Computed values

Compound & Symmetry & Case & Functional & Remark & Volume [A^3/atom] \\
\hline
ordered Ga$_{0.5}$Al$_{0.5}$ & R$\bar{3}$m, rhombohedral & -2% (0001) biaxial strain & PBE+D4 & doubtful: the k-mesh, or the interpolation on it, may be too coarse & 16.7 \\